compound; symmetry; case; functional; remark; result
orthorhombic Sb2Se3; Pnma; Si on Se's site, on the 4c site with 3 Sb neighbours at a mean 2.87 Å; DD-RSH-CAM; -; "nearest-neighbor Si-Sb distance (charge state -2) 2.66 angstrom; off-center displacement of Si (charge state -2) 0.22 angstrom"
alpha-gallia; -; Ga-site Zn (Zn(Ga)), defect conc. 1E20/cm3, q = +1, 2 unpaired e⁻, excl. free-carrier scattering; PBEsol (partly with r2SCAN force constants) + T-matrix and Boltzmann transport; "the same calculation in r2SCAN missed its lab check on dopants that give free carriers; the defect's scattering is probably a little low; leaves out scattering by the defect's spin or reorientation; the change in the bonds probably reaches beyond the atoms calculated; sensitive to a small gap between the defect's levels"; "mean defect-induced phonon scattering rate at 1.5 THz 1.5 ns⁻¹; mean defect-induced phonon scattering rate at 2 THz 4.7 ns⁻¹; mean defect-induced phonon scattering rate at 3 THz 49 ns⁻¹; mean defect-induced phonon scattering rate at 4 THz 59 ns⁻¹; mean defect-induced phonon scattering rate at 6 THz 54 ns⁻¹; mean defect-induced phonon scattering rate at 8 THz 120 ns⁻¹"
iridium (Ir); Fm-3m; (111) cleavage through a layer of substitutional Li on Ir sites, 3.91 Li atoms/nm² (1 per 4 primitive surface cells), charge-neutral supercell, cleaved between atomic layers 2.22 Å apart; RPBE on rescaled r2SCAN geometries; not checked against measurements; "change in rigid work of separation per Li atom relative to the pure crystal 0.13 eV; rigid-block cohesive strength estimated at the separation of maximum traction in r2SCAN 35.4 GPa; relative change in peak traction compared with the pure crystal, estimated at the r2SCAN peak opening -5.1 %"
tetragonal strontium titanium oxide; I4/mcm; Ti-site Os (Os(Ti)), M_tot = 3 μ_B at q = +1, M_tot = 2 μ_B at q = 0; HSE06 hybrid DFT; "the carrier changes its orbital on the way; depends on the cell's size; may include a distortion of the host itself; from an extrapolated curve; such barriers missed their lab check, and real ones can be far lower"; E_b,n (classical, CC diagram, q = +1 before capture) 0.00 eV
4H-carborundum; -; Si-site Os (Os(Si)), 4H polytype, charge +1, spin 1/2, on the quasi-cubic site of Si, about Cs symmetry, nucleus: Si with 4 C at 1.87 to 1.91 Å, 3.11 Å from the atom with the most spin, mean of 4 alike; r2SCAN on HSE06 geometries; -; spin-up minus spin-down electron count in the atom's Voronoi cell 0.019 electrons
amorphous Ta3N5 network; -; reaction Ta-N + HCl → Ta-Cl + H-N of one molecule with one Ta-N bond, one bond chosen for a low-lying TS, d(Ta–N) = 1.89 Å, ∠Ta–N–Ta = 93° and 172° from this bond, 5 N on the attacked Ta, 3 Ta on the leaving N; PBE0-D3(BJ) on r2SCAN+rVV10 geometries; "a learned potential made the glass; the molecule splits at another bond first; the attacked bond doesn't fully break"; theoretical E_g(Γ) of the product cell 3.04 eV
Li solute atom in the [001]-tilt Σ5 (210) symmetric grain boundary of bcc Mo; -; segregation site: most open Mo, boundary area per solute atom = 0.89 nm²; r2SCAN meta-GGA; this method missed its lab check; segregation energy relative to a substitutional site in bulk Mo (negative = favorable segregation) -0.30 eV
fully oxygen-covered TiN(111), with the O adatoms extending the N sublattice and a third of them carrying H; -; "surface O atom (bonded to 3 Ti; accepting an H bond from N; 0.1 Å below the adsorbate-free surface's top heavy atom) beside reacted HfCp(NMe2)3 (turned into C11H24HfN3 (with H from the slab, with no bond to the surface)), adsorbate coverage of 0.62 per nm²"; PBEsol ΔSCF on r2SCAN+rVV10 geometries; "its lab check passed, but had no case like this; an idealized termination; other products may be lower; the hole is probably overscreened in this small cell"; BE(O 1s) relative to the Fermi edge with single-line experimental calibration 530.24 eV